Simulation summary

We ran optB88-vdW//rev-vdW-DF2 on the reaction SiH2I2* → SiHI2* + H* on Si-terminated PtSi(011) (axes b < a < c) precovered with 5.1 F per nm² (1.58 nm² cell) (remark: the same calculation in rev-vdW-DF2 missed its lab check on clean surfaces' barriers; it binds differently on the clean surface) and found that its energy of the transition state less that on the clean surface, both relative to the gas is 0.16 eV.
We ran PBEsol ΔSCF on r2SCAN geometries on a Hf atom (bonded to 4 O at 2.00 to 2.17 Å, 1 H at 2.24 Å and 1 Ti at 2.96 Å; bonded to the added H; 2.8 Å into the orthorhombic Hf0.5Zr0.5O2 from the electrode's outer plane that the polarization points away from) at interstitial H (1.8 Å into the orthorhombic Hf0.5Zr0.5O2 from the electrode's outer plane that the polarization points away from) in a stack of TiN(111)/Hf<sub>0.5</sub>Zr<sub>0.5</sub>O<sub>2</sub>/TiN(111) heterostructure with an orthorhombic Hf<sub>0.5</sub>Zr<sub>0.5</sub>O<sub>2</sub> layer (remark: atoms' shifts narrowly missed their lab check; one small model of the interface; the stack's own moments are left out; without the defect, a final state screened by an electron from the metal, up to 1 eV under the poorly screened one; a final state screened by an electron from the metal, up to 1 eV under the poorly screened one; the frozen core made Hf's shifts 21% too large in test molecules) and found that its core-level Hf 4f binding-energy shift (relative to the same atom without the defect) is -0.03 eV, its initial-state part of the Hf 4f shift (relative to the same atom without the defect) is -0.05 eV and its final-state (screening) part of the Hf 4f shift (relative to the same atom without the defect) is 0.02 eV.
When Ti on Al's site next to interstitial H in wurtzite AlN (P63mc) (charge +1, spin 1/2, about Cs symmetry, nucleus: Al with 4 N at 1.89 to 1.90 Å, 3.2 Å from the atom with the most spin, mean of 2 alike) is calculated with PBEsol on HSE06 geometries (remark: this charge is never the stable one; the isotropic part lacks core polarization), the isotropic ²⁷Al hyperfine coupling a is 4.44 MHz and the axial ²⁷Al hyperfine coupling b (A∥ = a + 2b) is 0.74 MHz.
When H<sub>2</sub>O* + I* → HI* + OH* on Mo(110) predosed to 6.2 I per nm² (periodic surface cell of 1.12 square nanometres) is calculated with harmonic transition-state theory on r2SCAN+rVV10//rev-vdW-DF2 (remark: the same calculation in rev-vdW-DF2 missed its lab check on clean surfaces' barriers; the path may rise further; only an estimate, as no saddle converged), the log10 of the forward rate constant in s⁻¹ (200 °C, per site at unit coverages) is 0.0, the log10 of the forward rate constant in s⁻¹ (300 °C, per site at unit coverages) is 2.0, the log10 of the forward rate constant in s⁻¹ (400 °C, per site at unit coverages) is 3.4 and the log10 of the backward rate constant in s⁻¹ (300 °C, per site at unit coverages) is 10.7.
We ran PBEsol on HSE06 geometries on a pair made of a tantalum-on-zirconium substitution and a hafnium-on-zirconium substitution in monoclinic ZrO<sub>2</sub> (P2<sub>1</sub>/c, monoclinic) (charge 0, spin 1/2, about C1 symmetry, nucleus: O with 3 Zr at 2.17 to 2.25 Å and 1 Ta at 2.23 Å, 2.23 Å from the atom with the most spin) and found that its isotropic ¹⁷O hyperfine coupling a is 2.37 MHz, its axial ¹⁷O hyperfine coupling b (A∥ = a + 2b) is -1.36 MHz, its quadrupole coupling eQVzz/h of ¹⁷O is -1.46 MHz and its net spin on the atom (in its Voronoi cell) is 0.025 electrons.
We ran r2SCAN+rVV10//rev-vdW-DF2 on P adatom on Cu(111) (remark: the same calculation in rev-vdW-DF2 missed its lab check) and found that its formation energy (against PH3(g) and H2(g)) is -0.63 eV.
When N-on-O substitution near the SiO<sub>2</sub>/polar Al<sub>0.25</sub>Ga<sub>0.75</sub>N interfaces (depth 5.5 Å in a-SiO<sub>2</sub> from interface 2 with the N face (000-1) of Al<sub>0.25</sub>Ga<sub>0.75</sub>N, site with 2 Si neighbours) is calculated with HSE06 (remark: one site in one model; not converged with the cell's size; this method missed its lab check), the transition level above valence band of Al0.25Ga0.75N (+2/+1) is 1.32 eV, the transition level below conduction band of Al0.25Ga0.75N (+2/+1) is 2.40 eV, the transition level above valence band of amorphous SiO2 (+2/+1) is 2.16 eV and the transition level below conduction band of amorphous SiO2 (+2/+1) is 5.32 eV.
When randomly distributed N interstitials in Co1 Si1 (P2<sub>1</sub>3, cubic) (6.2 defects per 100 lattice sites, initialized ferromagnetically, no phonons, orientationally averaged, Mott two-current model without spin mixing) is calculated with r2SCAN + Kubo-Greenwood on PBEsol geometries (remark: not checked against measurements; spin mixing could raise it; unreliable and perhaps mostly an artifact, as the method gives even the perfect crystal a sizable resistivity; the host has few or slow carriers, so it may be off severalfold; some moments ended antiparallel, which may not be the lowest order; this functional tends to overestimate metals' moments), the residual resistivity is 461 μΩ cm and the residual resistivity per defect concentration is 74 μΩ cm per % of sites.
We ran r²SCAN on a pair made of a hydrogen interstitial and a tin-on-hafnium substitution in monoclinic HfO<sub>2</sub> (P2<sub>1</sub>/c, monoclinic) (total spin moment of 1 μB in the 0 charge state and 0 μB in the -1 charge state, with a metastable structure in the 0 charge state) (remark: one charge is never the lowest (negative U); it has rearranged away from the named sites; the host also self-traps holes; such energies were too low in their lab check) and found that its vertical emission energy if radiative (hole capture at charge -1) is 0.49 eV and its vertical photoionization energy (hole release from charge 0) is 3.72 eV.
When the gas-phase ligand exchange RuH2F3 + AlH3 → RuH3F2 + AlH2F is calculated with ωB97X-D3(BJ) (remark: a species has a lower, rearranged form; a species is a high-lying doublet, not what would really form), the reaction entropy at 298 K and 1 bar is 18.3 J/(mol K) and the zero-point contribution to the reaction enthalpy is 0.8 kJ/mol.
We ran r²SCAN on an O atom (bonded to 1 In and 2 Ga; 3.63 Å from the defect) at an O vacancy holding two H (charge +2; as one H on metal and a hydroxyl; the missing O was bonded to 3 Ga; nearest metals Ga at 2.0 Å, Ga at 2.1 Å, Ga at 2.3 Å, Ga at 2.8 Å and Ga at 3.1 Å) in indium gallium oxide (amorphous, 1 In per 2 Ga) (remark: such values missed their lab check; a learned potential made the glass) and found that its quadrupole coupling C_Q of ¹⁷O is 4.85 MHz and its field-gradient asymmetry η is 0.40.
We ran LAK on r2SCAN geometries on an O atom (bonded to 1 Ga and 3 Zn; 3.96 Å from the defect) at interstitial H (charge -1; as H on metal; nearest metals Zn at 1.6 Å, Zn at 1.9 Å, Ga at 2.5 Å, Zn at 2.6 Å and Ga at 3.0 Å) in amorphous mixed oxide of indium, gallium and zinc in the atomic proportions 1:1:2 (remark: such values missed their lab check; a learned potential made the glass; usually not the lowest form at this charge) and found that its quadrupole coupling C_Q of ¹⁷O is 2.06 MHz.
When the reaction Al* + 3 F* + CH3OH(g) → Al vacancy + AlF2(OCH3)(g) + HF(g) at a top Al atom (originally bonded to 3 F and 3 O) on fluorine-passivated α-Al<sub>2</sub>O<sub>3</sub>(0001) with 10.2 fluorine atoms per nm² (surface: rebuilt, cell area: 1.37 nm²) is calculated with HSE06-D3(BJ)//r2SCAN+rVV10 (remark: r2SCAN+rVV10 missed its lab check on which materials etch; the surface has many rebuilt forms, and lower ones may exist), the overall reaction energy per atom removed is 5.02 eV.
We ran r²SCAN on an In atom (bonded to 3 O and 2 H; to 5 O without the defect; 1.82 Å from the defect) at an O vacancy with two H 4.3 Å away (charge 0; as two H on metals; the missing O was bonded to 4 In; the metals nearest to the vacant site are In at 2.2 Å, In at 2.7 Å, In at 2.7 Å, In at 2.9 Å and Zn at 3.0 Å) in amorphous In-Zn oxide (In:Zn = 1:2) (remark: such values missed their lab check, which had only other elements; a learned potential made the glass; includes a lasting rearrangement of the glass) and found that its quadrupole coupling C_Q of ¹¹⁵In is -210 MHz and its field-gradient asymmetry η is 0.59.
We ran PBEsol on hafnium atoms randomly occupying silicon lattice sites in Ni1 Si1 (Pnma, orthorhombic) (c = 3.1/100 per lattice site, or 6% relative to Si sites only) (remark: many defects may have changed form on relaxing) and found that its root-mean-square displacement of the atoms from their lattice sites is 0.19 Å and its largest principal strain against the perfect crystal at equal volume (in any cell, uncertain by up to 2 points) is 2.6 %.
We ran r²SCAN on AlAs (F-43m) (in compression along [110], other stresses relaxed) and found that its strain energy (at 12% compressive strain) is 151.6 meV/atom.
We ran HSE06 ΔSCF on r2SCAN+rVV10 geometries on a Si atom (bonded to 4 O, and to O of the surface) of intact adsorbed Si(OEt)4 on clean MgO(100) surface (adsorbate coverage of 0.71 per nm²) (remark: its lab check passed, but had no case like this) and found that its core-level Si 2p3/2 binding energy (from the vacuum level of the adsorbate-free surface, calibrated to one measured line) is 107.12 eV.
We ran RPBE//rev-vdW-DF2 on the SiH<sub>3</sub>SiH<sub>2</sub>SiH<sub>2</sub>–H bond-breaking step Si<sub>3</sub>H<sub>8</sub>* → SiH<sub>3</sub>SiH<sub>2</sub>SiH<sub>2</sub>* + H* on Si-terminated NbSi<sub>2</sub>(10-12) with 3.9 N(CH<sub>3</sub>)<sub>2</sub> nm⁻² preadsorbed (periodic surface cell of 1.53 square nanometres) (remark: the surface itself rearranges; the layer rearranges into a higher form than its reference, and a lower one may exist; any barrier to entering the layer is left out) and found that its energy of the transition state relative to the gas-phase reactant is 1.47 eV.
When ligand dissociation on Al/Ru-terminated RuAl(110) (*Al(CH<sub>3</sub>CH(CH<sub>2</sub>)CH<sub>3</sub>)(Cp) → *Al(Cp) + *CH<sub>3</sub>CH(CH<sub>2</sub>)CH<sub>3</sub>) is calculated with harmonic transition-state theory on optB88-vdW//rev-vdW-DF2 (remark: the same calculation in rev-vdW-DF2 missed its lab check on barriers; an adsorbate's ring lies on the surface, and has nearly left its metal; the barrier may be far too high, as the top wasn't joined to the reactant; no saddle, as the path falls straight to the products), the log10 of the forward rate constant in s⁻¹ (200 °C) is 4.7, the log10 of the forward rate constant in s⁻¹ (300 °C) is 6.1, the log10 of the forward rate constant in s⁻¹ (400 °C) is 7.1 and the log10 of the backward rate constant in s⁻¹ (300 °C, per site at unit coverages) is 8.1.
When the band of the rock of CH3 bonded to Si (the 3rd highest in wavenumber of 3 such; one mode per cell) at the reacting site before the step O-SiMe3* + MgCp2 → O-Mg(C5H5)* + Si(C5H5)Me3 (earlier: SiMe3(NMe2) binds at O-H and loses NMe2 as HNMe2) on SiO<sub>2</sub>(101) (α-cristobalite, 4.9 single silanols/nm²) (slab model with a cell area of 1.6 nm²) is calculated with r2SCAN+rVV10 (remark: not checked against measurements; less sure, as it couples to atoms that were held), the infrared intensity (per cell, field normal to the surface) is 0.1 km/mol.
We ran HSE06 on r2SCAN geometries on a Ga atom (bonded to 4 O; 4.00 Å from the defect) at an O vacancy with one H 2.8 Å away (charge -1; as H on metal; the missing O was bonded to 2 Ga and 1 Zn; the metals nearest to the vacant site are Ga at 1.5 Å, Zn at 1.9 Å, Ga at 2.1 Å, Zn at 3.3 Å and Ga at 3.4 Å) in gallium zinc oxide (amorphous, 1 Ga per 1 Zn) (remark: such values missed their lab check; a learned potential made the glass; metals trap two of the electrons) and found that its quadrupole coupling C_Q of ⁷¹Ga is -10.4 MHz.
When the etch step Br2(g) → Br (on a further Si and a further Si) + Br (on a further Si), with the surface's Si-Si parted (the first reaction of Br2 near the Si-Si back bond of (*Si)2SiBr2; once the site has reacted with 1 HBr) on dimerized Si(100)-(2×1) with one terminal Si-H bond per dimer atom (lateral cell size: 1.18 nm²) is calculated with HSE06-D3(BJ)//r2SCAN+rVV10 (remark: not checked against measurements), the adsorption energy before reaction (negative if bound) is -0.46 eV and the reaction energy (from the separated reactants to the product) is -0.75 eV.
When the reaction HCl(g) → Cl(surface) + 1/2 H2(g) on initially bare Pd(100), after adsorbing 0.8 Cl per nm² (1.21 nm² cell) is calculated with rev-vdW-DF2//r2SCAN+rVV10 (remark: r2SCAN+rVV10 missed its lab check; its electronic state is in doubt; r2SCAN+rVV10's magnetism here may be an artefact), the mean reaction energy (from zero up to this coverage) is -1.23 eV.
We ran r2SCAN+rVV10 on the reaction Y-O + NH3 → Y-NH2 + H-O of one molecule with one Y-O bond in amorphous Y2O3 (at one 2.44 Å bond picked as typical, with the attacked Y bonded to 6 O, and the leaving O to 4 Y at angles of 100°, 106° and 142° to the bond) (remark: barely checked against measurements; a learned potential made the glass; other bonds change too; probably about 0.2 eV too low, to judge by coupled cluster on molecules; the search is unsure in glasses with a metal; the attacked bond doesn't fully break; counted from a lower form of the glass) and found that its transition-state energy (relative to the free gas and the empty glass) is 1.46 eV.
We ran HSE06-D3(BJ) on r2SCAN+rVV10 geometries on an antiparallel bilayer of CdI2-type ZnBr2 on ZrS2 sliding from AbC AcB to AbC BaC stacking (sites labeled bottom to top, uppercase for anions and lowercase for cations, strained to the same lattice parameter) (remark: not checked against measurements) and found that its change in the electrostatic potential step (vacuum above minus below) is -20.9 mV and its switchable 2D polarization (half the magnitude of the change in the vertical dipole per area) is 0.092 pC/m.
We ran CCSD(T)//ωB97X-D3(BJ) on the gas-phase dissociative ionization e⁻ + SiCl3(OAc) → SiCl2(OAc) + Cl⁺ + 2 e⁻ (remark: not checked against measurements) and found that its thermochemical threshold energy at 0 K is 17.68 eV.
We ran r²SCAN on S trapped at a vacancy in Ru (P63/mmc) (S next to 9 Ru, including the vacancy's formation, S taken from H2S with release of H2) (remark: not checked against measurements) and found that its solution energy (without zero-point energy) is 2.08 eV and its solution energy (with zero-point energy) is 1.98 eV.
When calcium diffusion via vacancies in Ni2 Si1 (Pnma, orthorhombic) (Ni-substitutional, in a pair with V_Ni, axes chosen so that c > a > b) is calculated with PBEsol on r2SCAN geometries (remark: not checked against measurements; an upper bound; activation energies built on it missed their lab check), the migration barrier (along [100]) is 1.76 eV and the upper bound on the migration barrier (in all three dimensions) is 2.02 eV.
When the product adduct in the gas-phase ligand-exchange reaction of WHF<sub>5</sub> with AlH<sub>3</sub> to give WH<sub>2</sub>F<sub>4</sub> and AlH<sub>2</sub>F (spin singlet) is calculated with r2SCAN-D4//ωB97X-D3(BJ) (remark: not checked against measurements), the enthalpy at 298 K relative to the separated reactants is -232.5 kJ/mol.
When Sc migration by the vacancy mechanism in AuAl2 (Fm-3m) (on Al's site, paired with a vacancy of Al, rich limits set by the pure elements or spontaneous vacancies, ignoring other compounds) is calculated with r²SCAN (remark: this method missed its lab check; diffusion in real samples may be far faster), the activation energy of diffusion with equilibrium vacancies (Au-rich) is 2.13 eV and the activation energy of diffusion with equilibrium vacancies (Al-rich) is 2.85 eV.
When the splitting of Si(CH<sub>3</sub>)(OH)<sub>2</sub>-NHSiH<sub>3</sub> (model cluster for SiCN) at its Si–N bond by aqueous HF with two etchant molecules taking part (associative mechanism, 3 additional explicit waters, preformed etchant complex at 1 mol/L) is calculated with r2SCAN-D4/SMD//B3LYP-D4 (remark: this method missed its lab check; ωB97M-V's Si-N barriers are far below those from measured etch rates), the Gibbs energy barrier at 25 °C (largest rise from the reactants or any minimum reached first) is 37.6 kJ/mol and the log10 of the Eyring rate per bond in s⁻¹ (25 °C, 1 mol/L of preassociated etchant) is 6.2.
When Ge at the coincidence interface of Cu(111) with Ta-terminated trigonal Ta2N(0001) (one solute atom per 0.72 nm², matched at 13:9 surface cells, rotated by 13.9°, Ta2N strained by -1.2% and -1.2%) is calculated with r²SCAN (remark: not checked against measurements; an idealized interface, with no sites tried inside the Ta2N; the conductor would break within itself first), the free-surface segregation energy from a substitutional site in bulk Cu (negative if bound) (solute on the Cu fracture surface) is -0.82 eV.